crystal, space group, method, E_f [eV per atom]
Mo2Ca3O9, No. 15, HSE06, -2.5
Gd3AlO, P4/mbm, r2SCAN, -1.4